First-principles data

crystal, symmetry, theory, result
tetragonal GeLi₂MgTe₄(103), "I4̄, no. 82", r²SCAN, surface energy σ 0.39 J m-2
rhombohedral Li₃Ni₈Tm, "R3m, no. 160", r²SCAN, calculated density 7.26 g/cm^3; energy relative to competing phases 18 meV per atom; electronic density of states at the Fermi level N(EF) 0.60 per eV per atom